Simulation summary

Formula & Space group & Theory & Formation energy from the elements [eV per atom] \\
\hline
ordered ZnSn$_{0.5}$Si$_{0.5}$O$_{3}$ & R3 & RPA@r2SCAN & -2.07 \\
SrPtSb$_{2}$ & Cmmm & HSE06 & -0.86 \\